| Compound | System | Method | Remark | Result |
|---|---|---|---|---|
| zinc-blende-type AlN alloyed with Ca and Hf at cation fractions of 8.33% and 8.33%, respectively | stress-free, Al₄₀Ca₄Hf₄N₄₈ SQS supercell, one configuration | PBEsol | the same calculation in HSE06 missed its lab check | calculated band gap (counting any defect levels) 1.9 eV |
| antipolar orthorhombic Pbca ZrO₂ with a tellurium cation fraction of 12.5% | stress-free, Zr₂₈Te₄O₆₄ SQS supercell, one configuration | PBEsol | not checked against measurements | calculated band gap (counting any defect levels) 2.8 eV |
| 3-layer stack of GaSe in AbbA CaaC AccA stacking | registry given bottom first, anions in caps | HSE06 on r2SCAN+rVV10 geometries | not checked against measurements | calculated band gap 2.2 eV |
| yttrium-doped wurtzite Al₀.₆₇Sc₀.₃₃N (16.7% of cation sites) | (0001) film, biaxial strain ε = +1%, one quasi-random cation arrangement in an Al₂₄Sc₁₆Y₈N₄₈ cell | HSE06 on r2SCAN+rVV10 geometries | this method missed its lab check | calculated band gap (counting any defect levels) 3.7 eV |
| calcium-doped wurtzite ZnO (8.33% of cation sites) | (0001) film, biaxial strain ε = +3%, one quasi-random cation arrangement in a Zn₄₄Ca₄O₄₈ cell | HSE06 on r2SCAN+rVV10 geometries | this method missed its lab check | calculated band gap (counting any defect levels) 2.8 eV |
| bulk PbTiO₃ with the polar tetragonal P4mm structure | at -1% biaxial strain in its (001) plane | LDA on r2SCAN+rVV10 geometries | not checked against measurements | calculated band gap 1.6 eV |
| monoclinic (P21/c) Hf0.5Zr0.5O2 with Lu on 6.25% of the cation sites and compensating vacancies on 1.56% of the O sites | stress-free, one quasi-random Hf15Zr15Lu2O63 cell | HSE06 on r2SCAN+rVV10 geometries | not checked against measurements | calculated band gap (counting any defect levels) 5.0 eV |
| antipolar orthorhombic Pbca ZrO₂ with a cerium cation fraction of 12.5% | stress-free, Zr₂₈Ce₄O₆₄ SQS supercell, one configuration | HSE06 on r2SCAN+rVV10 geometries | not checked against measurements | calculated band gap (counting any defect levels) 4.0 eV |
| polar orthorhombic (Pca21) HfO2 with Ca on 3.12% of the cation sites and compensating vacancies on 1.56% of the O sites | (111) film at +2% biaxial strain, one quasi-random Hf31CaO63 cell, uniform polarization reversal through the tetragonal structure | HSE06 on r2SCAN+rVV10 geometries | the tetragonal structure is no minimum here, so the path may pass by others | calculated band gap (at the transition state) 5.7 eV |
| polar orthorhombic (Pca21) Hf0.5Zr0.5O2 with Ti on 6.25% of the cation sites | stress-free, one quasi-random Hf15Zr15Ti2O64 cell, lowest unconstrained path found for polarization reversal in 32 formula units | HSE06 on r2SCAN+rVV10 geometries | - | calculated band gap (at the transition state) 5.0 eV |
| tetragonal P42/nmc Hf₀.₅Zr₀.₅O₂ with Nd substituting 12.5% of the cation sites and charge-compensating vacancies on 3.12% of the O sites | stress-free, Hf₁₄Zr₁₄Nd₄O₆₂ SQS supercell, one configuration | r²SCAN | not checked against measurements; 4f levels left out | calculated band gap (counting any defect levels) 4.5 eV |
| SrTiO₃ (perovskite, 4 f.u. cell, 1 Ba in place of Sr) | (110) film at -2% biaxial strain, space group Pmm2 | PBEsol | not checked against measurements; for one orientation of the dopants | calculated band gap 2.0 eV |
| 4 ML MoSe₂ with layer sequence (AbA)(BcB)(CaC)(BcB) | registry given bottom first, anions in caps | HSE06 on r2SCAN+rVV10 geometries | not checked against measurements | calculated band gap 1.5 eV |
| polar orthorhombic (Pca21) HfO2 with Dy on 12.5% of the cation sites and compensating vacancies on 3.12% of the O sites | stress-free, one quasi-random Hf28Dy4O62 cell, uniform polarization reversal with oxygen crossing the cation planes, through Pbcm | HSE06 on r2SCAN+rVV10 geometries | 4f levels left out | calculated band gap (at the transition state) 4.9 eV |
| wurtzite AlN with La on 16.7% of the cation sites | stress-free, one quasi-random Al40La8N48 cell | HSE06 | this method missed its lab check | calculated band gap (counting any defect levels) 3.6 eV |
| boron-doped zinc blende AlN, 4.17 at.% on the cation sublattice | stress-free, Al₄₆B₂N₄₈ SQS supercell, one configuration | HSE06 on r2SCAN+rVV10 geometries | this method missed its lab check | calculated band gap (counting any defect levels) 4.5 eV |
| vacancy-compensated Mg-doped zinc-blende GaN (6.25% of cation sites substituted, 2.08% of N sites vacant) | stress-free, Ga₄₅Mg₃N₄₇ SQS supercell, one configuration | r²SCAN | the same calculation in HSE06 missed its lab check | calculated band gap (counting any defect levels) 1.1 eV |
| monoclinic (P21/c) Hf0.5Zr0.5O2 with Ba on 3.12% of the cation sites and compensating vacancies on 1.56% of the O sites | clamped to the polar phase's (001) plane at +2% biaxial strain, in its own lowest orientation, one quasi-random Zr16Hf15BaO63 cell | HSE06 on r2SCAN+rVV10 geometries | not checked against measurements | calculated band gap (counting any defect levels) 5.4 eV |
| monoclinic (P21/c) HfO2 with Y on 12.5% of the cation sites and Nb on 12.5% of the cation sites | stress-free, one quasi-random Hf24Y4Nb4O64 cell | LDA | not checked against measurements | calculated band gap (counting any defect levels) 2.9 eV |
| (Ti, C)-codoped Al₀.₆₇Sc₀.₃₃N in the layered hexagonal structure (buckling fixed at zero, 2.08% cation and 2.08% anion substitution, respectively) | stress-free, Al₃₁Sc₁₆TiCN₄₇ SQS supercell, one configuration | HSE06 on r2SCAN+rVV10 geometries | this method missed its lab check | calculated band gap (counting any defect levels) 2.4 eV |
| t-ZrO₂ (space group P42/nmc) with 6.25% Si on cation sites and 1.56% uncompensated V_O per O site | stress-free, Zr₃₀Si₂O₆₃ SQS supercell, one configuration | HSE06 on r2SCAN+rVV10 geometries | not checked against measurements | calculated band gap (counting any defect levels) 2.1 eV |
| SrTiO₃ perovskite | (001) film, -0.5% epitaxial strain, I4cm structure | DD-PBE0 on r2SCAN+rVV10 geometries | not checked against measurements | calculated band gap 3.4 eV |
| 8-formula-unit anatase TiO₂ supercell with 2 Te substituted for Ti | single SQS, zero stress, space group P1̄ | DD-PBE0 on r2SCAN+rVV10 geometries | not checked against measurements | calculated band gap 3.5 eV |
| tetragonal polymorph of ZrO₂ (P42/nmc) with 6.25% of its cation sites taken by La and 6.25% by Nb | polar-phase (001) in-plane lattice, ε∥ = -2%, this phase in its lowest-energy epitaxial orientation, single quasirandom Zr₂₈La₂Nb₂O₆₄ supercell | HSE06 on r2SCAN+rVV10 geometries | not checked against measurements | calculated band gap (counting any defect levels) 4.8 eV |